First-principles data

Formula & Symmetry & Theory & Remark & Result \\
\hline
TiGe$_{2}$O$_{6}$ & C2/c & r2SCAN & - & B$_{0}$ 95 GPa \\
AgCo$_{2}$InTe$_{6}$ & P1 & r2SCAN+rVV10 & the magnetic order is undecided & maximum on-site magnetic moment 1.44 Bohr magnetons; spontaneous magnetization 0.09 T; magnitude of the spin polarisation P at the Fermi energy 89 %; lowest energy among non-FM spin configurations, referenced to FM 0.0 meV per magnetic atom \\